Computed values

* baddeleyite (ZrO2), N–F complex (N_O–F_O), charge -1, spin 1/2, on the O site with 4 Zr at a mean 2.21 Å and the O site with 3 Zr at a mean 2.09 Å, about C1 symmetry, nucleus: Zr with 6 O at 2.10 to 2.30 Å and 1 F at 2.18 Å, with the most spin: DFT-HSE06 (remark: not checked against measurements) quadrupole coupling eQVzz/h of ⁹¹Zr -19.5 MHz, field-gradient asymmetry η 0.61